Relaxed structures from a DFT study of interstitial O near the interface of amorphous HfO2 on amorphous In2O3

They can include metastable forms and reference structures, such as a clean host or a free molecule. Learned potentials proposed many of the starting structures, and made any amorphous part.

A periodic cell (Hf40In52O159, charge -2), relaxed in r2SCAN:
251
Lattice="11 0 0 0 11 0 0 0 26.2338" pbc="T T T"
O 10.9 9.406 0.065
O 10.98 4.483 0.24
Hf 5.508 5.409 0.225
Hf 7.725 8.177 0.214
O 9.52 7.093 0.291
O 5.881 9.449 0.267
In 9.823 0.16 0.644
O 1.062 0.672 0.634
In 1.765 5.622 0.619
O 3.861 6.395 0.649
O 7.704 0.83 0.794
O 2.684 3.601 0.975
In 0.718 2.816 1.292
O 2.894 9.559 1.291
In 5.665 0.314 1.377
In 4.463 8.218 1.471
O 3.725 1.231 1.573
O 8.705 9.346 1.693
O 6.563 7.366 1.813
O 9.888 1.946 1.873
In 10.678 8.281 1.949
In 7.901 2.829 2.012
O 5.58 4.613 2.059
O 1.425 7.173 2.149
In 2.131 0.113 2.502
O 6.058 1.999 2.627
In 4.165 3.051 2.618
O 0.938 4.664 2.821
O 0.206 10.125 3.124
O 8.192 4.633 3.157
O 5.591 10.113 3.225
O 1.328 1.906 3.274
In 7.438 9.056 3.306
In 6.41 5.934 3.46
O 4.286 7.393 3.466
In 10.131 5.297 3.616
O 9.907 7.396 3.736
In 2.366 6.395 3.795
In 10.272 1.37 3.889
O 8.232 1.901 4.046
O 3.46 4.467 4.127
In 6.326 0.883 4.525
O 2.69 10.505 4.528
O 4.306 1.962 4.614
In 1.535 3.551 4.61
O 7.082 7.531 4.596
O 10.39 3.374 4.762
In 4.248 8.998 4.859
O 7.885 10.339 4.912
In 0.806 9.562 5.084
O 2.234 7.997 5.296
In 8.239 3.572 5.379
O 6.357 4.976 5.409
O 1.23 5.534 5.524
O 10.7 0.439 5.692
O 9.196 5.454 5.697
In 8.919 7.486 5.66
In 4.754 3.672 5.774
In 3.2 0.844 6.117
O 5.116 10.667 6.145
O 6.671 2.359 6.151
O 1.819 2.53 6.421
O 10.357 8.843 6.478
In 8.983 10.515 6.634
O 4.611 7.887 6.653
In 10.728 4.875 7.006
In 2.596 6.681 6.987
In 6.005 6.301 7.127
O 4.147 5.156 7.211
O 7.581 7.87 7.225
O 4.208 2.301 7.446
O 9.637 3.038 7.429
In 0.312 1.552 7.52
O 1.875 10.846 7.559
In 6.009 1.321 7.802
In 5.757 9.285 7.866
O 7.415 10.74 8.05
O 1.545 4.98 8.114
O 10.078 6.411 8.311
O 10.124 0.047 8.387
In 2.946 3.564 8.513
O 7.271 5.108 8.572
O 1.682 7.644 8.574
In 0.353 9.213 8.573
O 4.707 10.9 8.944
In 8.27 7.109 9.095
O 5.908 7.575 9.088
O 1.507 2.109 9.348
In 8.691 3.433 9.319
In 2.665 0.281 9.544
O 6.621 2.344 9.539
In 0.696 6.008 9.722
O 9.563 8.813 9.712
O 10.45 4.293 9.964
In 8.647 10.761 10
In 6.011 4.434 10.139
O 4.018 4.124 10.17
O 1.357 9.933 10.394
O 9.316 1.76 10.623
In 5.615 0.763 10.771
O 6.697 9.964 10.752
In 0.364 2.837 11.101
In 5.652 7.956 11.114
O 7.905 7.264 11.175
O 3.534 7.408 11.238
O 3.642 1.028 11.266
O 7.806 4.21 11.27
O 0.437 7.125 11.446
O 1.648 4.733 11.509
O 5.71 5.855 11.682
In 9.671 8.24 11.834
In 3.632 5.394 11.943
In 1.961 8.586 11.858
O 8.989 10.252 12.099
In 8.283 2.55 12.419
O 6.694 1.183 12.454
In 7.653 5.81 12.714
O 1.07 1.671 12.772
O 10.21 3.666 12.847
In 3.131 2.145 12.94
In 0.221 5.502 12.976
O 4.441 3.685 13.092
O 5.783 8.683 13.08
In 7.117 10.258 13.201
O 0.217 9.007 13.301
O 9.474 6.752 13.403
O 3.11 9.077 13.533
In 10.252 10.799 13.664
O 9.276 1.578 14.024
O 3.949 6.1 14.114
O 7.212 3.453 14.162
O 1.512 4.076 14.255
O 3.73 0.971 14.536
O 6.649 6.001 14.516
Hf 0.156 2.667 14.562
Hf 4.522 8.087 14.655
O 8.853 9.371 14.689
Hf 5.397 4.294 14.787
O 0.789 6.497 14.773
In 2.253 10.459 14.782
O 6.936 0.33 15.118
O 0.533 0.579 15.165
Hf 10.458 7.994 15.214
Hf 2.441 5.537 15.523
Hf 7.959 2.192 15.631
O 9.677 3.613 15.638
O 6.24 8.469 15.621
O 1.175 8.929 15.769
O 3.591 3.869 15.88
O 3.86 9.774 16.089
Hf 4.952 0.643 16.189
O 5.904 2.602 16.222
O 9.171 6.507 16.19
O 3.388 7.225 16.302
Hf 7.128 6.853 16.405
Hf 8.075 10.014 16.547
O 9.178 0.767 16.601
O 0.907 2.523 16.579
O 5.7 5.375 16.678
O 9.922 9.069 17.011
Hf 9.388 4.757 17.263
Hf 0.114 0.882 17.449
O 1.825 5.129 17.385
Hf 2.378 8.602 17.367
O 3.597 1.203 17.522
O 8.042 3.233 17.47
O 6.316 10.816 17.478
Hf 2.592 3.171 17.641
O 7.461 8.376 17.739
Hf 6.259 4.033 18.005
O 1.385 10.388 18.015
O 7.692 5.655 18.2
O 0.83 7.511 18.16
O 4.413 3.478 18.522
O 10.637 4.56 18.741
O 1.49 1.732 18.927
O 8.556 10.28 18.885
O 10.052 1.633 19.03
Hf 10.242 8.692 19.042
O 3.265 9.01 19.186
Hf 6.586 9.734 19.162
Hf 2.916 0.202 19.356
Hf 1.249 5.887 19.417
O 2.109 3.953 19.59
O 5.83 7.962 19.639
O 4.952 10.893 19.735
O 3.257 6.156 19.766
O 9.125 7.295 19.854
O 6.105 4.671 19.953
Hf 0.221 3.017 20.122
Hf 7.193 6.486 20.198
O 10.576 10.113 20.429
Hf 8.933 0.629 20.483
O 7.225 1.902 20.513
Hf 4.051 3.97 20.477
O 3.668 1.864 20.68
O 0.521 7.626 20.668
Hf 4.04 7.676 20.659
O 0.3 5.029 21.146
O 7.099 10.369 21.095
O 2.224 10.714 21.179
Hf 5.481 1.019 21.302
O 8.45 5.206 21.267
O 9.612 2.498 21.361
O 5.476 6.542 21.624
O 1.213 2.591 21.828
O 5.436 3.099 21.901
Hf 7.556 3.509 21.851
Hf 9.947 6.587 21.883
O 7.802 7.642 21.938
Hf 0.886 9.366 21.962
O 3.12 4.713 22.109
O 2.827 8.061 22.195
O 9.141 0.206 22.435
O 4.457 0.089 22.722
O 10.029 8.582 22.72
Hf 2.412 1.167 22.818
Hf 8.026 9.591 22.933
O 0.611 0.211 23.043
Hf 1.196 4.306 23.193
O 6.615 4.721 23.329
Hf 10.276 1.805 23.376
O 0.557 6.427 23.355
Hf 6.62 6.752 23.417
O 8.026 2.504 23.451
O 10.226 3.939 23.605
Hf 4.552 4.325 23.561
O 6.129 8.735 23.632
O 3.62 2.555 23.705
O 9.017 6.422 23.887
O 6.949 0.052 23.973
O 1.214 8.944 23.976
Hf 2.677 7.185 24.095
O 4.664 6.323 24.166
O 1.163 2.427 24.258
Hf 5.03 10.259 24.497
O 2.479 5.097 24.58
Hf 10.488 7.854 24.723
O 2.945 0.248 24.791
O 8.629 9.027 24.859
O 3.615 8.773 25.031
O 9.441 1.212 25.119
Hf 7.389 1.672 25.151
In 9.278 4.824 25.304
O 4.965 3.81 25.521
O 6.908 6.556 25.535
O 5.37 1.081 25.607
O 1.351 7.345 25.707
In 3.396 2.153 25.768
Hf 1.89 9.831 25.763
O 7.793 3.609 26.209

A periodic cell (Hf40In52O159, charge -1, net moment 1 μB), relaxed in r2SCAN:
251
Lattice="11 0 0 0 11 0 0 0 26.2338" pbc="T T T"
O 10.881 9.398 0.046
Hf 5.4 5.469 0.197
Hf 7.655 8.19 0.195
O 5.847 9.469 0.239
O 9.464 7.106 0.269
O 1.042 0.64 0.54
O 10.827 4.611 0.507
In 9.728 0.105 0.596
O 3.78 6.471 0.639
O 7.654 0.812 0.715
In 1.688 5.703 0.81
In 0.663 2.733 0.913
O 2.614 3.643 0.919
O 2.916 9.678 1.216
In 5.658 0.332 1.363
O 3.738 1.29 1.539
In 4.393 8.266 1.538
O 8.653 9.336 1.676
O 9.875 1.916 1.755
O 6.476 7.388 1.783
In 7.908 2.826 1.977
O 5.519 4.652 2.01
In 10.656 8.351 1.969
O 1.491 7.428 2.176
In 2.112 0.18 2.466
O 6.061 2.028 2.597
In 4.141 3.087 2.623
O 1.064 4.96 2.907
O 8.188 4.691 2.991
O 1.327 2.023 3.119
O 0.164 10.232 3.105
O 5.559 10.136 3.196
In 7.39 9.072 3.31
In 6.43 5.913 3.427
In 10.099 5.312 3.506
O 4.239 7.454 3.513
O 9.912 7.422 3.719
In 10.315 1.421 3.793
In 2.31 6.511 3.861
O 8.257 1.954 4.016
O 3.502 4.483 4.142
In 6.33 0.928 4.513
O 2.656 10.576 4.494
O 4.344 1.965 4.612
O 10.415 3.43 4.626
In 1.553 3.609 4.55
O 7.097 7.511 4.563
In 4.202 9.049 4.905
O 7.831 10.373 4.9
In 0.777 9.646 5.077
In 8.301 3.553 5.437
O 6.404 4.955 5.389
O 2.203 8.095 5.366
O 9.238 5.46 5.641
O 1.318 5.569 5.603
In 8.931 7.491 5.649
O 10.664 0.513 5.653
In 4.766 3.692 5.772
In 3.192 0.883 6.113
O 6.712 2.332 6.178
O 5.067 10.661 6.172
O 1.807 2.553 6.354
O 10.324 8.902 6.453
In 8.957 10.57 6.609
O 4.604 7.886 6.68
In 10.772 4.947 6.992
In 2.633 6.721 7.033
In 6.031 6.308 7.108
O 4.188 5.17 7.23
O 7.572 7.862 7.2
O 4.201 2.329 7.445
O 9.65 3.108 7.385
In 0.319 1.591 7.491
O 1.86 10.889 7.572
In 5.997 1.347 7.847
In 5.724 9.304 7.898
O 7.395 10.745 8.057
O 1.571 5.014 8.158
O 10.077 6.456 8.29
O 10.105 0.102 8.362
In 2.982 3.611 8.542
O 7.287 5.13 8.582
O 1.678 7.697 8.593
In 0.354 9.274 8.563
O 4.698 10.94 9.001
In 8.265 7.152 9.093
O 5.947 7.619 9.131
O 1.506 2.158 9.334
In 8.699 3.477 9.308
In 2.654 0.337 9.578
O 6.623 2.368 9.576
In 0.685 6.061 9.717
O 9.565 8.85 9.696
O 10.443 4.348 9.969
In 8.628 10.795 9.981
O 4.05 4.177 10.192
In 6.04 4.479 10.169
O 1.349 9.977 10.425
O 9.328 1.799 10.612
In 5.588 0.803 10.849
O 6.69 9.999 10.82
In 0.358 2.877 11.083
O 7.933 7.29 11.191
In 5.689 7.993 11.177
O 3.606 1.123 11.315
O 7.836 4.25 11.284
O 3.574 7.427 11.258
O 1.67 4.728 11.531
O 0.464 7.151 11.455
O 5.741 5.884 11.738
In 9.695 8.27 11.823
In 2.001 8.607 11.862
In 3.658 5.415 11.97
O 9.047 10.292 12.06
In 8.292 2.583 12.423
O 6.734 1.193 12.491
O 0.972 1.603 12.745
In 7.684 5.841 12.746
O 10.234 3.686 12.865
In 3.057 2.223 13.02
In 0.238 5.513 12.962
O 4.452 3.704 13.127
O 5.845 8.69 13.184
In 7.21 10.269 13.227
O 0.231 9.051 13.297
O 9.508 6.792 13.413
In 10.481 10.981 13.376
O 3.132 9.081 13.553
O 9.286 1.583 14.02
O 7.221 3.502 14.161
O 1.593 3.975 14.238
O 3.991 6.105 14.166
O 3.681 1.011 14.579
Hf 0.14 2.676 14.609
O 6.727 6.031 14.581
Hf 4.542 8.113 14.723
O 8.795 9.344 14.679
Hf 5.41 4.338 14.811
O 0.796 6.466 14.75
In 2.266 10.437 14.842
O 6.931 0.376 15.141
O 0.533 0.568 15.151
Hf 10.464 8.048 15.152
Hf 2.443 5.538 15.541
Hf 7.962 2.235 15.621
O 9.698 3.664 15.653
O 6.21 8.445 15.822
O 1.22 8.844 15.752
O 3.607 3.89 15.932
O 3.895 9.775 16.078
Hf 4.956 0.646 16.18
O 5.923 2.632 16.25
O 9.252 6.555 16.269
O 3.372 7.212 16.34
Hf 7.175 6.854 16.453
Hf 8.109 10.091 16.503
O 9.17 0.851 16.601
O 0.904 2.49 16.609
O 5.722 5.382 16.718
O 10.054 9.35 16.934
Hf 9.422 4.768 17.305
Hf 0.126 0.806 17.425
O 1.767 5.114 17.394
Hf 2.307 8.53 17.426
O 8.06 3.258 17.48
O 6.277 10.74 17.467
O 3.675 1.22 17.575
Hf 2.583 3.174 17.659
O 7.816 8.384 17.777
O 1.546 10.426 17.892
Hf 6.263 4.016 18.021
O 0.702 7.535 18.226
O 7.681 5.642 18.253
O 4.415 3.472 18.564
O 10.632 4.496 18.808
O 8.503 10.385 18.835
O 1.53 1.705 18.948
Hf 9.958 8.663 18.881
O 10.112 1.578 19.053
Hf 6.584 9.689 19.13
O 3.293 9.035 19.174
Hf 2.985 0.167 19.33
Hf 1.218 5.88 19.473
O 5.862 7.861 19.474
O 2.138 3.928 19.643
O 3.171 6.283 19.667
O 9.121 7.188 19.908
O 5.008 10.809 19.864
Hf 0.261 2.965 20.149
O 6.156 4.51 20.08
Hf 7.181 6.424 20.24
O 10.494 9.95 20.334
Hf 8.957 0.609 20.452
Hf 4.08 3.703 20.537
O 7.22 1.8 20.555
Hf 4.049 7.685 20.612
O 3.659 1.72 20.798
O 0.549 7.492 20.786
O 7.163 10.235 21.067
O 2.075 10.665 21.093
O 0.31 4.946 21.215
O 8.453 5.16 21.326
O 9.61 2.49 21.352
Hf 5.639 0.79 21.532
O 5.501 6.619 21.61
Hf 7.497 3.472 21.808
Hf 9.941 6.544 21.893
Hf 0.856 9.234 21.886
O 1.133 2.528 21.99
O 3.183 4.707 22.024
O 7.809 7.631 21.959
O 5.417 2.877 22.083
O 2.83 8.031 22.171
O 9.198 0.164 22.404
Hf 2.468 1.012 22.721
O 10.017 8.557 22.729
O 4.271 10.867 22.693
Hf 8.043 9.558 22.908
O 0.677 0.258 23.184
Hf 1.26 4.326 23.185
Hf 10.242 1.783 23.33
O 6.541 4.713 23.257
O 8.111 2.574 23.434
O 0.55 6.383 23.372
Hf 6.634 6.723 23.426
O 6.734 0.234 23.534
Hf 4.492 4.335 23.574
O 3.217 2.676 23.721
O 6.203 8.732 23.736
O 10.295 3.923 23.773
O 8.995 6.399 23.896
O 1.202 8.911 23.945
Hf 2.648 7.197 24.101
O 4.687 6.319 24.191
O 2.543 5.133 24.511
Hf 5.002 10.225 24.503
O 0.771 2.715 24.662
Hf 10.471 7.854 24.737
O 2.952 0.313 24.787
O 8.605 9.093 24.869
O 9.348 1.076 25.026
O 3.579 8.798 24.997
Hf 7.385 1.704 25.076
In 9.23 4.92 25.429
O 5.396 1.053 25.533
O 4.96 3.791 25.497
O 6.921 6.49 25.552
O 1.301 7.296 25.705
Hf 1.856 9.888 25.712
In 3.483 2.174 25.786
O 7.806 3.523 26.139

A periodic cell (Hf40In52O159), relaxed in r2SCAN:
251
Lattice="11 0 0 0 11 0 0 0 26.2338" pbc="T T T"
O 10.945 9.478 0.045
Hf 5.394 5.606 0.211
O 9.442 7.184 0.218
O 5.792 9.592 0.292
O 1.049 0.839 0.491
O 3.699 6.565 0.494
In 9.751 0.153 0.608
O 10.764 4.673 0.605
O 7.676 0.86 0.748
In 1.659 5.75 0.815
O 2.579 3.728 0.92
O 2.815 9.792 1.102
In 0.646 2.854 1.164
In 5.659 0.437 1.393
O 6.308 7.328 1.522
In 4.24 8.344 1.465
O 8.578 9.328 1.542
O 3.736 1.377 1.558
O 9.848 1.941 1.829
In 10.634 8.374 1.891
In 7.907 2.883 2.025
O 5.418 4.723 2.003
O 1.497 7.47 2.149
In 2.072 0.226 2.425
O 6.057 2.113 2.628
In 4.126 3.151 2.669
O 8.173 4.822 2.854
O 1.052 4.979 2.914
O 0.11 10.282 3.053
O 1.315 2.064 3.163
In 7.407 9.222 3.231
O 5.558 10.235 3.215
In 6.396 5.991 3.355
O 4.212 7.535 3.444
In 10.073 5.355 3.488
O 9.967 7.476 3.692
In 10.269 1.464 3.856
In 2.295 6.556 3.852
O 8.222 2.061 4.076
O 3.476 4.546 4.175
O 7.109 7.608 4.399
In 6.308 0.994 4.547
O 2.622 10.621 4.463
O 4.321 2.022 4.627
O 10.395 3.489 4.636
In 1.535 3.667 4.596
In 4.19 9.103 4.87
O 7.86 10.454 4.866
In 0.741 9.656 5.018
O 6.389 5.032 5.35
O 2.197 8.138 5.342
In 8.276 3.617 5.522
O 9.21 5.524 5.616
O 1.295 5.632 5.603
In 8.893 7.555 5.567
O 10.661 0.531 5.667
In 4.766 3.742 5.79
In 3.159 0.915 6.108
O 6.667 2.406 6.22
O 5.048 10.707 6.159
O 1.779 2.585 6.371
O 10.305 8.923 6.423
O 4.593 7.926 6.644
In 8.945 10.584 6.616
In 10.749 5.011 6.977
In 2.622 6.764 7.022
In 6.009 6.341 7.113
O 7.553 7.885 7.137
O 4.174 5.211 7.239
O 9.63 3.163 7.39
In 0.302 1.621 7.509
O 4.17 2.357 7.45
O 1.848 10.924 7.59
In 5.965 1.383 7.874
In 5.694 9.344 7.876
O 7.371 10.773 8.046
O 1.552 5.041 8.145
O 10.061 6.475 8.306
O 10.085 0.131 8.362
In 2.957 3.639 8.547
O 7.274 5.149 8.575
O 1.664 7.727 8.583
In 0.351 9.311 8.554
O 4.684 10.963 9.013
In 8.248 7.194 9.059
O 5.953 7.657 9.102
O 1.489 2.183 9.345
In 8.699 3.514 9.329
In 2.642 0.364 9.595
O 6.611 2.381 9.602
In 0.677 6.083 9.709
O 9.55 8.878 9.673
O 10.439 4.377 10.007
In 8.607 10.817 9.981
O 4.04 4.195 10.187
In 6.032 4.486 10.166
O 1.334 9.996 10.434
O 9.32 1.816 10.614
O 6.673 10.013 10.83
In 5.57 0.82 10.878
In 0.355 2.885 11.092
O 7.925 7.31 11.168
O 3.572 7.436 11.241
In 5.68 8.01 11.161
O 3.588 1.139 11.342
O 7.825 4.26 11.297
O 0.465 7.162 11.448
O 1.672 4.731 11.545
O 5.735 5.904 11.722
In 9.693 8.275 11.798
In 2.003 8.614 11.852
In 3.658 5.421 11.966
O 9.043 10.291 12.052
In 8.288 2.588 12.431
O 6.737 1.189 12.509
O 0.961 1.589 12.741
In 7.67 5.871 12.727
O 10.236 3.676 12.882
In 0.224 5.51 12.943
In 3.043 2.24 13.057
O 4.468 3.699 13.119
O 5.845 8.672 13.19
In 7.209 10.256 13.225
O 0.223 9.046 13.295
In 10.501 10.989 13.33
O 9.505 6.795 13.396
O 3.131 9.064 13.555
O 9.28 1.563 14.02
O 7.221 3.482 14.18
O 1.623 3.915 14.234
O 3.984 6.088 14.162
O 3.666 1.005 14.611
Hf 0.139 2.651 14.611
O 6.723 6.02 14.571
O 0.79 6.424 14.745
Hf 4.542 8.092 14.72
O 8.763 9.298 14.679
Hf 5.417 4.315 14.806
In 2.261 10.417 14.842
O 0.521 0.539 15.144
Hf 10.46 8.03 15.126
O 6.915 0.348 15.155
Hf 2.446 5.504 15.529
Hf 7.958 2.204 15.622
O 9.707 3.639 15.658
O 1.221 8.812 15.741
O 6.203 8.422 15.843
O 3.615 3.858 15.937
O 3.888 9.745 16.087
Hf 4.948 0.616 16.2
O 5.923 2.6 16.266
O 9.253 6.537 16.267
O 3.367 7.177 16.344
Hf 7.175 6.83 16.441
Hf 8.098 10.063 16.492
O 9.158 0.822 16.6
O 0.911 2.442 16.616
O 5.73 5.357 16.712
O 10.061 9.352 16.908
Hf 9.425 4.743 17.296
Hf 0.115 0.753 17.409
O 1.765 5.057 17.383
Hf 2.299 8.506 17.412
O 8.066 3.237 17.479
O 6.272 10.705 17.488
O 3.683 1.165 17.629
Hf 2.594 3.114 17.65
O 7.837 8.354 17.788
O 1.557 10.401 17.878
Hf 6.268 3.987 18.009
O 0.689 7.48 18.171
O 7.68 5.621 18.256
O 4.427 3.432 18.561
O 10.631 4.443 18.801
Hf 9.937 8.611 18.823
O 8.511 10.362 18.833
O 10.105 1.538 19.05
O 1.518 1.651 18.962
Hf 6.597 9.665 19.14
O 3.196 8.997 19.247
Hf 2.952 0.128 19.376
Hf 1.243 5.81 19.397
O 5.856 7.832 19.464
O 2.148 3.867 19.639
O 3.195 6.222 19.616
O 9.125 7.151 19.925
O 4.993 10.723 19.904
Hf 0.261 2.913 20.141
O 6.172 4.471 20.084
Hf 7.188 6.404 20.22
O 10.538 9.863 20.264
Hf 8.971 0.579 20.441
Hf 4.109 3.645 20.525
O 7.228 1.763 20.552
Hf 4.053 7.617 20.585
O 0.601 7.388 20.708
O 3.666 1.678 20.806
O 7.216 10.234 21.074
O 0.314 4.887 21.196
O 1.976 10.702 21.2
O 9.595 2.486 21.343
O 8.426 5.163 21.37
Hf 5.657 0.741 21.541
O 5.519 6.588 21.62
Hf 7.487 3.442 21.794
Hf 0.903 9.066 21.77
Hf 9.966 6.5 21.864
O 1.077 2.449 22.025
O 3.205 4.692 21.976
O 7.763 7.692 21.962
O 5.416 2.833 22.106
O 2.853 7.982 22.155
O 9.373 0.11 22.393
O 10.065 8.507 22.637
O 4.289 10.834 22.714
Hf 2.508 1.023 22.796
Hf 8.108 9.549 22.923
Hf 1.367 4.398 23.069
Hf 10.249 1.762 23.324
O 6.551 4.674 23.267
O 0.6 6.384 23.283
O 8.154 2.567 23.417
Hf 6.695 6.673 23.406
O 6.761 0.182 23.501
Hf 4.503 4.378 23.59
O 0.846 0.45 23.744
O 3.104 2.776 23.75
O 9.057 6.382 23.853
O 1.211 8.942 23.877
O 10.396 3.884 23.964
Hf 2.684 7.264 24.148
O 6.436 8.657 24.126
O 4.763 6.367 24.203
O 2.609 5.202 24.433
O 0.515 3.114 24.571
Hf 5.066 10.315 24.563
Hf 10.5 7.884 24.698
O 3.177 0.441 24.84
O 8.793 9.194 24.839
O 3.567 8.914 24.957
O 9.376 1.146 25.053
Hf 7.436 1.812 25.131
O 5.486 1.159 25.533
O 4.957 3.879 25.513
O 7.069 6.374 25.516
Hf 1.799 10.133 25.532
In 9.116 5.128 25.635
O 1.239 7.248 25.645
In 3.516 2.292 25.838
O 7.821 3.553 26.176
Hf 7.52 8.288 26.218

A periodic cell (Hf40In52O159, charge +1, net moment 1 μB), relaxed in r2SCAN:
251
Lattice="11 0 0 0 11 0 0 0 26.2338" pbc="T T T"
O 10.921 9.489 0.021
Hf 7.757 8.161 0.207
O 5.892 9.475 0.242
O 10.382 4.239 0.291
Hf 5.777 5.326 0.339
O 9.57 7.246 0.319
O 4.118 6.429 0.533
In 9.838 0.214 0.614
O 1.084 0.801 0.611
In 2.113 5.785 0.578
O 7.705 0.895 0.731
O 2.605 3.681 0.918
O 2.913 9.629 1.148
In 5.7 0.32 1.398
In 0.772 2.835 1.51
In 4.487 8.257 1.482
O 3.75 1.298 1.603
O 6.588 7.199 1.675
O 8.682 9.409 1.658
O 9.881 1.953 1.903
In 10.751 8.299 1.916
In 7.895 2.847 2.063
O 1.566 7.186 2.113
O 5.587 4.563 2.161
In 2.143 0.09 2.476
O 6.087 1.955 2.663
In 4.198 3.035 2.729
O 0.855 4.64 2.751
O 8.223 4.722 2.997
O 0.253 10.105 3.084
O 5.615 10.08 3.193
In 7.527 9.152 3.329
O 1.359 1.877 3.354
In 6.472 5.953 3.488
O 4.325 7.42 3.453
In 10.109 5.32 3.642
O 10.003 7.438 3.736
In 2.392 6.432 3.836
In 10.243 1.402 3.943
O 8.219 2 4.106
O 3.432 4.482 4.14
O 7.162 7.583 4.538
O 2.711 10.522 4.518
In 6.333 0.917 4.598
In 1.521 3.586 4.648
O 4.337 1.993 4.662
O 10.395 3.394 4.779
In 4.275 9.021 4.872
O 7.914 10.431 4.923
In 0.815 9.576 5.076
O 2.262 8.023 5.309
O 6.39 4.993 5.426
O 1.206 5.572 5.49
In 8.27 3.559 5.552
O 10.702 0.438 5.699
O 9.196 5.471 5.685
In 8.959 7.506 5.679
In 4.775 3.699 5.831
In 3.192 0.856 6.142
O 6.663 2.37 6.238
O 5.113 10.681 6.158
O 1.815 2.548 6.437
O 10.374 8.871 6.483
O 4.624 7.909 6.671
In 8.98 10.517 6.678
In 10.733 4.92 7.024
In 2.62 6.732 7.018
O 4.155 5.191 7.219
In 6.015 6.324 7.165
O 7.583 7.891 7.21
O 9.605 3.08 7.419
In 0.314 1.57 7.531
O 4.191 2.321 7.476
O 1.872 10.873 7.597
In 5.984 1.349 7.897
In 5.732 9.309 7.913
O 1.56 5.031 8.095
O 7.396 10.753 8.085
O 10.078 6.466 8.292
O 10.113 0.088 8.401
In 2.939 3.599 8.541
O 7.273 5.123 8.587
O 1.695 7.692 8.598
In 0.362 9.259 8.597
O 4.692 10.927 9.012
In 8.265 7.146 9.101
O 5.937 7.604 9.127
In 8.678 3.465 9.336
O 1.493 2.148 9.354
In 2.649 0.328 9.598
O 6.609 2.362 9.622
In 0.697 6.053 9.711
O 9.551 8.847 9.701
O 10.454 4.333 9.92
In 8.611 10.79 10.002
O 4.027 4.201 10.165
In 6.023 4.469 10.18
O 1.334 9.976 10.447
O 9.319 1.789 10.631
O 6.668 9.982 10.836
In 5.567 0.785 10.88
In 0.339 2.877 11.079
O 7.915 7.286 11.193
In 5.676 7.98 11.181
O 3.589 1.118 11.332
O 7.834 4.253 11.283
O 3.563 7.425 11.261
O 0.449 7.148 11.445
O 1.651 4.731 11.509
O 5.728 5.873 11.746
In 9.679 8.264 11.818
In 1.987 8.595 11.867
In 3.639 5.412 11.952
O 9.024 10.283 12.068
In 8.266 2.578 12.42
O 6.719 1.179 12.513
O 0.956 1.602 12.737
In 7.673 5.837 12.747
O 10.218 3.685 12.852
In 0.222 5.51 12.948
In 3.035 2.23 13.025
O 4.431 3.706 13.112
O 5.823 8.673 13.197
In 7.19 10.249 13.233
In 10.489 0.006 13.318
O 0.199 9.055 13.29
O 9.497 6.79 13.413
O 3.112 9.083 13.555
O 9.262 1.58 14.012
O 7.194 3.522 14.15
O 1.578 3.967 14.221
O 3.975 6.096 14.165
O 3.646 1.027 14.599
Hf 0.115 2.675 14.598
O 6.711 6.05 14.577
O 0.782 6.468 14.733
Hf 4.517 8.108 14.719
O 8.728 9.301 14.686
Hf 5.382 4.352 14.791
In 2.236 10.449 14.821
O 6.887 0.378 15.149
O 0.496 0.568 15.134
Hf 10.437 8.046 15.119
Hf 2.421 5.532 15.522
Hf 7.929 2.24 15.599
O 9.677 3.674 15.632
O 1.188 8.856 15.723
O 3.579 3.88 15.928
O 6.16 8.451 15.858
O 3.849 9.779 16.088
Hf 4.919 0.645 16.188
O 5.893 2.635 16.248
O 9.238 6.568 16.271
O 3.335 7.205 16.335
Hf 7.148 6.863 16.433
Hf 8.075 10.105 16.481
O 9.125 0.869 16.589
O 0.876 2.474 16.603
O 5.693 5.388 16.699
O 10.053 9.434 16.904
Hf 9.401 4.767 17.277
Hf 0.074 0.783 17.392
O 1.722 5.087 17.372
Hf 2.272 8.553 17.376
O 8.038 3.264 17.457
O 6.24 10.742 17.479
O 3.658 1.208 17.624
Hf 2.559 3.15 17.64
O 7.847 8.397 17.766
O 1.52 10.445 17.874
Hf 6.232 4.008 17.981
O 0.659 7.52 18.142
O 7.646 5.639 18.231
O 4.386 3.494 18.553
O 10.596 4.48 18.801
Hf 9.912 8.648 18.789
O 8.47 10.411 18.821
O 10.073 1.576 19.049
O 1.485 1.698 18.954
Hf 6.567 9.699 19.119
O 3.174 9.053 19.196
Hf 2.912 0.178 19.352
Hf 1.203 5.851 19.364
O 5.843 7.856 19.369
O 2.111 3.912 19.64
O 3.158 6.255 19.58
O 9.099 7.173 19.877
O 4.951 10.746 19.892
Hf 0.227 2.95 20.133
O 6.165 4.46 20.081
Hf 7.165 6.416 20.176
O 10.487 9.907 20.251
Hf 8.931 0.612 20.423
Hf 4.073 3.712 20.518
Hf 4.038 7.674 20.487
O 7.189 1.814 20.578
O 0.544 7.43 20.674
O 3.678 1.736 20.771
O 7.166 10.272 21.067
O 0.282 4.934 21.203
O 1.94 10.773 21.201
O 8.415 5.157 21.313
O 9.543 2.514 21.355
Hf 5.595 0.801 21.497
O 5.5 6.615 21.485
Hf 0.857 9.122 21.727
Hf 7.431 3.5 21.781
Hf 9.912 6.564 21.806
O 7.794 7.64 21.936
O 1.077 2.479 21.99
O 3.172 4.732 21.999
O 2.809 8.091 22.02
O 5.369 2.899 22.153
O 9.318 0.137 22.373
O 10.031 8.527 22.645
O 4.281 10.954 22.735
Hf 2.462 1.061 22.821
Hf 8.078 9.549 22.875
Hf 1.301 4.456 23.036
Hf 10.249 1.769 23.275
O 6.515 4.781 23.288
O 0.637 6.469 23.261
Hf 6.494 6.825 23.341
O 6.818 0.331 23.56
O 8.182 2.849 23.563
Hf 4.438 4.411 23.62
O 6.198 8.838 23.644
O 0.795 0.599 23.784
O 2.968 2.825 23.818
O 9.148 6.322 23.83
O 1.182 9.038 23.808
O 4.572 6.452 23.898
O 10.693 3.675 23.958
Hf 2.656 7.324 23.956
O 2.513 5.255 24.517
Hf 5.033 10.292 24.533
Hf 10.52 7.818 24.714
In 8.867 4.555 24.815
O 8.634 9.015 24.791
O 3.106 0.383 24.862
O 3.589 8.887 24.881
O 9.365 1.176 25.04
Hf 7.381 1.686 25.098
O 6.962 6.536 25.409
O 4.878 3.89 25.525
O 5.435 1.111 25.6
O 1.418 7.486 25.644
Hf 1.846 9.969 25.617
In 3.481 2.208 25.866
O 0.108 5.246 26.067
O 7.528 3.642 26.188
